formula	symmetry	case	functional	result
orthorhombic H₂TeO₄	P2₁2₁2₁, no. 19	biaxial ε∥ = -1.5%, (001) plane	MACE-MPA-0+D3(BJ) (machine-learned potential)	strain energy 0.721 meV per atom; average in-plane stress (tensile positive) -0.660 GPa
TaWS₄	-	2D slab, +1.5% in-plane uniaxial strain perpendicular to the shortest lattice vector, other dimensions fixed	MACE-MPA-0 (machine-learned potential)	strain energy 2.417 meV per atom; uniaxial membrane stress (negative in compression) 1.660 N/m
SiGe	C2/m	-1.5% biaxial strain in the (100) plane	PET-OMat-S (machine-learned potential)	strain energy 5.109 meV per atom; average in-plane stress (tensile positive) -2.536 GPa
tetragonal ordered Mg₀.₆₂₅Cd₀.₃₇₅S	P4̄, no. 81	[100] axis strained uniaxially by -0.5%	SevenNet-0 (machine-learned potential)	strain energy 0.059 meV per atom; uniaxial stress (tension positive) -0.155 GPa
rhombohedral Mn₂Ir₄HgGe	R3̄m, no. 166	biaxial ε∥ = +3%, (0001) plane	PET-OMat-S (machine-learned potential)	strain energy 27.20 meV per atom; average in-plane stress (tensile positive) 9.430 GPa
orthorhombic SnHfS₃	Pnma, no. 62	[010] axis strained uniaxially by -2%	PBEsol	strain energy 3.076 meV per atom; uniaxial stress (tension positive) -2.099 GPa
monoclinic Pt₂IrNiSi₄	Pm, no. 6	[001] axis strained uniaxially by -1.5%	PET-MAD-S 1.6 (machine-learned potential)	strain energy 1.883 meV per atom; uniaxial stress (tension positive) -2.852 GPa
InGaO3	Cm	+3% uniaxial strain along [010]	PET-OMAD-S (machine-learned potential)	strain energy 6.630 meV per atom; uniaxial stress (tension positive) 5.765 GPa
tetragonal LaBiAl₂O₆	I4̄2m, no. 121	biaxial ε∥ = +1.5%, (001) plane	PBE+D3	strain energy 4.253 meV per atom; average in-plane stress (tensile positive) 4.236 GPa
orthorhombic ordered Zr₀.₅Ti₀.₅O₂	Pmn2₁, no. 31	biaxial ε∥ = +1.6%, (010) plane	PBEsol	strain energy 4.877 meV per atom; average in-plane stress (tensile positive) 2.735 GPa
SnPtSe₄	-	2D slab, biaxial in-plane strain ε = +2.4%	PBE	strain energy 12.12 meV per atom; avg. in-plane σ2D (tension > 0) 1.831 N/m
monoclinic ZrSn₃S₈	C2/m, no. 12	[010] axis strained by +1%, remaining dimensions unchanged	MACE-MPA-0+D3(BJ) (machine-learned potential)	strain energy 1.042 meV per atom; uniaxial stress (tension positive) 1.453 GPa
trigonal Cu₂AlGaO₄	P3̄m1, no. 164	ε_biax = -3% in the (0001) plane, all other strains zero	PBE	strain energy 23.60 meV per atom
rhombohedral Sc₄Te₂Se	R3̄m, no. 166	ε_biax = -3% in the (0001) plane, all other strains zero	PET-OMAD-S (machine-learned potential)	strain energy 21.13 meV per atom; average in-plane stress (tensile positive) -5.105 GPa
monoclinic Ga₅AlP₆	Cm, no. 8	+2.25% shear deformation between [001] and [010]	PET-OMAD-S (machine-learned potential)	strain energy 1.599 meV per atom; σ_shear 1.108 GPa
monoclinic ordered NiGe₀.₁₂₅Si₀.₈₇₅	Pm, no. 6	biaxial ε∥ = +3%, (100) plane	SevenNet-0 (machine-learned potential)	strain energy 7.171 meV per atom; average in-plane stress (tensile positive) 3.116 GPa
monoclinic Hg₂P₃Cl	C2/c, no. 15	[100] axis strained uniaxially by +0.8%	PBEsol	strain energy 0.191 meV per atom; uniaxial stress (tension positive) 0.369 GPa
monoclinic Sn₂Ge₃SiN₈	Cm, no. 8	[001] axis strained uniaxially by -2.4%	PBEsol	strain energy 7.412 meV per atom; uniaxial stress (tension positive) -9.130 GPa
monoclinic In₃PAsSb	Cm, no. 8	biaxial ε∥ = -2.4%, (001) plane	MACE-MPA-0 (machine-learned potential)	strain energy 7.514 meV per atom; average in-plane stress (tensile positive) -1.658 GPa
orthorhombic tridymite (SiO2)	C2221	+4.5% uniaxial strain along [010], other dimensions held	CHGNet 0.3.0 (machine-learned potential)	strain energy 6.154 meV per atom; uniaxial stress (tension positive) 2.397 GPa
cubic perovskite BaMoO₃	Pm3̄m, no. 221	biaxial ε∥ = +2%, (110) plane	rev-vdW-DF2	strain energy 9.892 meV per atom; average in-plane stress (tensile positive) 6.156 GPa
orthorhombic ordered In₀.₅Ga₀.₅Te	I222, no. 23	ε_biax = +2% in the (100) plane, all other strains zero	PBE	strain energy 2.780 meV per atom; average in-plane stress (tensile positive) 0.831 GPa
TaWSe₄	-	2D slab, +1.2% uniaxial strain along the shortest lattice vector	MACE-MPA-0 (machine-learned potential)	strain energy 1.155 meV per atom; uniaxial membrane stress (negative in compression) 0.933 N/m
Zn4SSe2Te	Pmm2	-1% uniaxial strain along [100]	MACE-MPA-0 (machine-learned potential)	strain energy 0.486 meV per atom; uniaxial stress (tension positive) -0.654 GPa
monoclinic AlTaO₄	C2/m, no. 12	ε_biax = +1.5% in the (001) plane, all other strains zero	PBE	strain energy 6.658 meV per atom; average in-plane stress (tensile positive) 6.073 GPa
orthorhombic HfZrSi₂O₈	C222, no. 21	[100] axis strained uniaxially by -1%	PBE	strain energy 0.656 meV per atom; uniaxial stress (tension positive) -1.790 GPa
rhombohedral Ca₂SiCO₆	R32, no. 155	biaxial ε∥ = +2.4%, (0001) plane	SevenNet-l3i5 (machine-learned potential)	strain energy 7.042 meV per atom; average in-plane stress (tensile positive) 3.411 GPa
tetragonal ordered In₀.₅Ga₀.₅N	P4̄m2, no. 115	biaxial ε∥ = -1%, (001) plane	GFN1-xTB (tight binding)	strain energy 1.061 meV per atom; average in-plane stress (tensile positive) -1.154 GPa
sinoite (Si₂N₂O)	-	biaxial ε∥ = +2%, (001) plane	PBEsol	strain energy 10.12 meV per atom; average in-plane stress (tensile positive) 7.041 GPa
orthorhombic CoNi₃Si₈	Pmmm, no. 47	[001] axis strained uniaxially by +1.2%	GFN1-xTB (tight binding)	strain energy 0.454 meV per atom; uniaxial stress (tension positive) 0.881 GPa
CuAu-I-type GaAs₀.₅Sb₀.₅	-	[001] axis strained uniaxially by +1.5%	MACE-MPA-0 (machine-learned potential)	strain energy 0.900 meV per atom; uniaxial stress (tension positive) 0.728 GPa
rhombohedral CdGeP₂	R3m, no. 160	biaxial ε∥ = +1.5%, (0001) plane	PET-OMat-S (machine-learned potential)	strain energy 3.920 meV per atom; average in-plane stress (tensile positive) 1.695 GPa